First-principles data

* Al1 In2 P3 (space group P3m1, no. 156): r2SCAN0 calculated max. energy gap near E<sub>F</sub> 2.925 eV, calculated energy of the lowest unoccupied state relative to the highest occupied state 2.925 eV